With r2SCAN, we obtain for monoclinic Pt1 S7 Sn2 Te1 V1 (space group Cm, #8) a mean distance from Sn to its 6 nearest neighbours of 2.642 Å and a mean distance from V to its 6 nearest neighbours of 2.485 Å. With vdW-DF3-opt1, we obtain for the neutral S self-interstitial in orthorhombic Cu1 Hg1 I1 S1 (space group Pna21, #33) (32-atom cell, μi = μi(pure element)) (remark: doubtful: it includes the strain energy of another functional's geometry) a formation energy of 0.7 eV. Calculations on a substitutional vanadium impurity at the Ti site in hexagonal Hf5 N6 Ti1 (space group P-6m2, #187) (sublattice concentration 1/4) with r2SCAN yield a density of states within about 0.4 eV of the Fermi level of 0.262 states/eV per atom. Calculations on trigonal Cd1 Cr1 I1 O6 (space group P312, #149) with PBEsol (remark: not the ground state) yield a lowest optical phonon at the zone centre (negative if imaginary) of 118.9 cm⁻¹. With r2SCAN, we obtain for triclinic Cu2 Fe2 Ni2 Pd1 (space group P-1, #2) a mean distance from Fe to its 12 nearest neighbours of 2.573 Å. Calculations on ScMnFe2C (space group P4/mmm) with PBEsol (remark: doubtful) yield a spin polarisation near the Fermi level of -28.17 %. Calculations on the (110) surface of BaPt2Sb2 (space group C2/m) (4.8 Å film) with LDA yield a work function of 3.1 eV. Calculations on monoclinic N5 Nb2 Zr3(100) surface (space group C2/m, #12) (13.8 Å slab) with WC yield a density of states within about 0.2 eV of the Fermi level of 0.441 states/eV per atom. Calculations on a substitutional Fe impurity at the Se site (site 1 of 2) in epsilon-indium monoselenide (6.25% Fe doping) with rVV10 yield a net spin moment of the cell of 2 μB and a largest spin moment on one atom of 2.553 μB. Calculations on GaAl7P8 (space group P3m1) with r2SCAN+D3(BJ)-ATM yield a computed widest gap near the Fermi level of 2.061 eV and a computed gap between filled and empty levels of 2.061 eV. Calculations on a substitutional Bi impurity at the S site (site 3 of 3) in rhombohedral ordered ZnS0.6Te0.4 (space group R3m, #160) (sublattice concentration 1/12) with rVV10 (remark: doubtful: the moment doesn't fit the electron count, so bands are partly filled on this k-mesh) yield a computed gap between filled and empty levels of 0.000 eV. With PBEsol, we obtain for monoclinic Ag6 Au3 Cu1 (space group C2, #5) a volume of 16 Å³/atom. Calculations on rhombohedral La1 O2 Y1 (space group R-3m, #166) with HSE12s yield a computed band gap of 0.0 eV. Calculations on MgLa4Cu (space group P4/mmm) with r2SCAN yield a lattice constant a of 3.782 Å and a lattice constant c of 12.98 Å. Calculations on a substitutional I impurity at the S site in trigonal S1 Se3 Sn1 Ta1 (space group P3m1, #156) (sublattice concentration 1/4) with r2SCAN-L (remark: doubtful: it includes the strain energy of another functional's geometry) yield a substitution energy of -0.1 eV. Calculations on Sc5SiS4 (space group I4/m) with r2SCAN yield a volume of 18 Å³/atom.